First-principles data

| Formula | Case | Theory | Remark | Result |
|---|---|---|---|---|
| amorphous GeS2 | one CO molecule, at one cell's lowest site, centred 3.04 Å from the nearest atom of the undisturbed glass, closest contact O to S 3.13 Å, at rest | r2SCAN+rVV10 | a learned potential made the glass | rigid-host harmonic ω$_{max}$ of the guest 2160 cm-1; 2nd highest harmonic vibrational wavenumber of the guest in the rigid glass 160 cm-1; 3rd highest harmonic normal-mode frequency of the gas species with the glass network fixed 130 cm-1; 4th highest harmonic frequency from the guest-only partial Hessian 110 cm-1; 5th highest harmonic frequency from the guest-only partial Hessian 80 cm-1; 6th highest harmonic frequency from the guest-only partial Hessian 70 cm-1 |
| amorphous SiOₓ with x = 1.75 (modelled as Si40O70) | one NH3 molecule, at one cell's bottleneck, in a ring of 7 Si and 7 O atoms, centred 1.78 Å from the nearest atom of the undisturbed glass, closest contact N to Si 1.93 Å, at the transition state | r2SCAN+rVV10 | the glass is a bond-switching model | rigid-host harmonic ω$_{max}$ of the guest 3530 cm-1; 2nd highest harmonic vibrational wavenumber of the guest in the rigid glass 3480 cm-1; 3rd highest harmonic normal-mode frequency of the gas species with the glass network fixed 3400 cm-1; 4th highest harmonic frequency from the guest-only partial Hessian 1630 cm-1; 5th highest harmonic frequency from the guest-only partial Hessian 1620 cm-1; 6th highest harmonic frequency from the guest-only partial Hessian 1320 cm-1 |
| amorphous phase of GeSe | one H2 molecule, at one cell's bottleneck, in a ring of 11 Ge and 5 Se atoms, centred 2.08 Å from the nearest atom of the undisturbed glass, closest contact H to Se 2.41 Å, at the transition state | r2SCAN+rVV10 | a learned potential made the glass | rigid-host harmonic ω$_{max}$ of the guest 4290 cm-1; 2nd highest harmonic vibrational wavenumber of the guest in the rigid glass 750 cm-1; 3rd highest harmonic normal-mode frequency of the gas species with the glass network fixed 480 cm-1; 4th highest harmonic frequency from the guest-only partial Hessian 340 cm-1; 5th highest harmonic frequency from the guest-only partial Hessian 130 cm-1 |
| amorphous TiSi2O6 | one NO molecule, at one cell's bottleneck, in a ring of 2 Ti, 4 Si and 6 O atoms, centred 1.88 Å from the nearest atom of the undisturbed glass, closest contact N to O 2.46 Å, at the transition state | r2SCAN+rVV10 | a learned potential made the glass; the search can miss sites where the gas takes an electron or reacts | rigid-host harmonic ω$_{max}$ of the guest 1910 cm-1; 2nd highest harmonic vibrational wavenumber of the guest in the rigid glass 310 cm-1; 3rd highest harmonic normal-mode frequency of the gas species with the glass network fixed 260 cm-1; 4th highest harmonic frequency from the guest-only partial Hessian 180 cm-1; 5th highest harmonic frequency from the guest-only partial Hessian 180 cm-1 |
| amorphous phase of Y$_{2}$O$_{3}$ | one Ar atom, at the TS, bottleneck of one cell, d(center–nearest atom) = 1.71 Å in the unperturbed host, guest–host d$_{min}$ = 2.61 Å for Ar···O | r2SCAN+rVV10 | a learned potential made the glass; bonds of the glass change; a lower path may be missing | rigid-host harmonic ω$_{max}$ of the guest 300 cm-1; 2nd highest harmonic vibrational wavenumber of the guest in the rigid glass 210 cm-1 |
| amorphous phase of GeSe$_{2}$ | one Ne atom, most favorable site in one cell, center to nearest glass atom 3.58 Å before insertion, shortest contact after insertion 3.58 Å for Ne–Se, no thermal motion | r2SCAN+rVV10 | a learned potential made the glass | rigid-host harmonic ω$_{max}$ of the guest 50 cm-1; 2nd highest harmonic vibrational wavenumber of the guest in the rigid glass 50 cm-1; 3rd highest harmonic normal-mode frequency of the gas species with the glass network fixed 40 cm-1 |
| amorphous phase of Hf$_{2}$Si$_{2}$O$_{5}$N$_{2}$ | one N2 molecule, at the TS, bottleneck of one cell, d(center–nearest atom) = 1.81 Å in the unperturbed host, guest–host d$_{min}$ = 2.11 Å for N···Hf | r2SCAN+rVV10 | a learned potential made the glass; bonds of the glass change; for the intact gas, which may also react with the glass | rigid-host harmonic ω$_{max}$ of the guest 2400 cm-1; 2nd highest harmonic vibrational wavenumber of the guest in the rigid glass 540 cm-1; 3rd highest harmonic normal-mode frequency of the gas species with the glass network fixed 360 cm-1; 4th highest harmonic frequency from the guest-only partial Hessian 330 cm-1; 5th highest harmonic frequency from the guest-only partial Hessian 250 cm-1 |
| amorphous SiBCN with 8 at.% H (Si$_{28}$B$_{24}$N$_{54}$C$_{8}$H$_{10}$ model) | one NO molecule, most favorable site in one cell, center to nearest glass atom 2.65 Å before insertion, shortest contact after insertion 2.35 Å for O–H, no thermal motion | r2SCAN+rVV10 | the glass is a bond-switching model; the search can miss sites where the gas takes an electron or reacts; for the intact gas, which may also react with the glass | rigid-host harmonic ω$_{max}$ of the guest 1910 cm-1; 2nd highest harmonic vibrational wavenumber of the guest in the rigid glass 190 cm-1; 3rd highest harmonic normal-mode frequency of the gas species with the glass network fixed 100 cm-1; 4th highest harmonic frequency from the guest-only partial Hessian 80 cm-1; 5th highest harmonic frequency from the guest-only partial Hessian 70 cm-1; 6th highest harmonic frequency from the guest-only partial Hessian 50 cm-1 |
| amorphous phase of Ga$_{2}$O$_{3}$ | one triplet O2 molecule, at one cell's bottleneck, in a ring of 6 Ga and 6 O atoms, centred 1.56 Å from the nearest atom of the undisturbed glass, closest contact O to O 2.32 Å, at the transition state | r2SCAN+rVV10 | a learned potential made the glass; bonds of the glass change; the search can miss sites where the gas takes an electron or reacts | rigid-host harmonic ω$_{max}$ of the guest 1470 cm-1; 2nd highest harmonic vibrational wavenumber of the guest in the rigid glass 320 cm-1; 3rd highest harmonic normal-mode frequency of the gas species with the glass network fixed 290 cm-1; 4th highest harmonic frequency from the guest-only partial Hessian 190 cm-1; 5th highest harmonic frequency from the guest-only partial Hessian 130 cm-1 |
| amorphous phase of Y$_{2}$Si$_{2}$O$_{7}$ | one Ar atom, at one cell's bottleneck, in a ring of 2 Y, 3 Si and 5 O atoms, centred 1.68 Å from the nearest atom of the undisturbed glass, closest contact Ar to O 2.43 Å, at the transition state | r2SCAN+rVV10 | a learned potential made the glass | rigid-host harmonic ω$_{max}$ of the guest 310 cm-1; 2nd highest harmonic vibrational wavenumber of the guest in the rigid glass 200 cm-1 |
| amorphous phase of GeO$_{2}$ | one NH3 molecule, most favorable site in one cell, center to nearest glass atom 2.49 Å before insertion, shortest contact after insertion 1.98 Å for H–O, no thermal motion | r2SCAN+rVV10 | a learned potential made the glass | rigid-host harmonic ω$_{max}$ of the guest 3510 cm-1; 2nd highest harmonic vibrational wavenumber of the guest in the rigid glass 3470 cm-1; 3rd highest harmonic normal-mode frequency of the gas species with the glass network fixed 3370 cm-1; 4th highest harmonic frequency from the guest-only partial Hessian 1620 cm-1; 5th highest harmonic frequency from the guest-only partial Hessian 1600 cm-1; 6th highest harmonic frequency from the guest-only partial Hessian 1290 cm-1 |
| x = 1.5 composition of a-SiOₓ modeled by Si$_{44}$O$_{66}$ | one NH3 molecule, most favorable site in one cell, center to nearest glass atom 2.45 Å before insertion, shortest contact after insertion 2.10 Å for N–Si, no thermal motion | r2SCAN+rVV10 | the glass is a bond-switching model | 7th highest harmonic frequency from the guest-only partial Hessian 670 cm-1; 8th highest harmonic frequency from the guest-only partial Hessian 640 cm-1; 9th highest harmonic frequency from the guest-only partial Hessian 290 cm-1; 10th highest harmonic frequency from the guest-only partial Hessian 220 cm-1; 11th highest harmonic frequency from the guest-only partial Hessian 180 cm-1; 12th highest harmonic frequency from the guest-only partial Hessian 160 cm-1 |
| amorphous MgSiO3 | one Ar atom, at one cell's bottleneck, in a ring of 3 Mg, 3 Si and 6 O atoms, centred 2.03 Å from the nearest atom of the undisturbed glass, closest contact Ar to O 2.45 Å, at the transition state | r2SCAN+rVV10 | a learned potential made the glass; bonds of the glass change; one of the path's saddles is unconfirmed, so the barrier may be too low; a lower path may be missing | rigid-host harmonic ω$_{max}$ of the guest 330 cm-1; 2nd highest harmonic vibrational wavenumber of the guest in the rigid glass 190 cm-1 |
| amorphous phase of SnO$_{2}$ | one H2O molecule, most favorable site in one cell, center to nearest glass atom 1.91 Å before insertion, shortest contact after insertion 1.34 Å for H–O, no thermal motion | r2SCAN+rVV10 | a learned potential made the glass; for the intact gas, which may also react with the glass | 7th highest harmonic frequency from the guest-only partial Hessian 510 cm-1; 8th highest harmonic frequency from the guest-only partial Hessian 360 cm-1; 9th highest harmonic frequency from the guest-only partial Hessian 260 cm-1 |
| amorphous phase of Sc$_{2}$O$_{3}$ | one Ne atom, most favorable site in one cell, center to nearest glass atom 2.47 Å before insertion, shortest contact after insertion 2.54 Å for Ne–O, no thermal motion | r2SCAN+rVV10 | a learned potential made the glass | rigid-host harmonic ω$_{max}$ of the guest 240 cm-1; 2nd highest harmonic vibrational wavenumber of the guest in the rigid glass 200 cm-1; 3rd highest harmonic normal-mode frequency of the gas species with the glass network fixed 90 cm-1 |
| borosilicate glass (Si$_{30}$B$_{8}$O$_{72}$ model, Si:B = 15:4) | one NH3 molecule, at one cell's bottleneck, in a ring of 7 Si, 1 B and 8 O atoms, centred 1.77 Å from the nearest atom of the undisturbed glass, closest contact H to O 2.14 Å, at the transition state | r2SCAN+rVV10 | the glass is a bond-switching model; a lower path may be missing | rigid-host harmonic ω$_{max}$ of the guest 3620 cm-1; 2nd highest harmonic vibrational wavenumber of the guest in the rigid glass 3580 cm-1; 3rd highest harmonic normal-mode frequency of the gas species with the glass network fixed 3460 cm-1; 4th highest harmonic frequency from the guest-only partial Hessian 1670 cm-1; 5th highest harmonic frequency from the guest-only partial Hessian 1650 cm-1; 6th highest harmonic frequency from the guest-only partial Hessian 1110 cm-1 |